Computed values

Task: estimate the r2SCAN result for Cd4ZnSe5 (I-4m2).
Answer: lattice constant a 4.257 Å, lattice constant c 30.44 Å, density 5.478 g/cm³, mean distance to the nearest neighbour 2.602 Å, shortest distance from Zn to its first shell of neighbours 2.493 Å and longest distance from Zn to its first shell of neighbours 2.493 Å

Task: estimate the PBE+D3(BJ) result for CuBr-IV (P4/nmm, tetragonal) (+1.5% isotropic strain within the (001) plane).
Answer: lattice constant a 3.853 Å and longest distance from Cu to its first shell of neighbours 2.724 Å

Task: estimate the PBEsol result for Ga3As2Sb (Imm2) (+0.75% biaxial strain in the (001) plane).
Answer: lattice constant a 4.144 Å, lattice constant b 12.42 Å, lattice constant c 5.766 Å, density 5.381 g/cm³, mean distance to the nearest neighbour 2.486 Å and shortest distance from Ga to its first shell of neighbours 2.461 Å

Task: estimate the PBEsol result for TaNb (P21/m).
Answer: lattice constant a 2.837 Å, lattice constant b 4.621 Å, lattice constant c 5.453 Å, density 12.92 g/cm³, mean distance to the nearest neighbour 2.818 Å and β of the conventional cell 100.1 °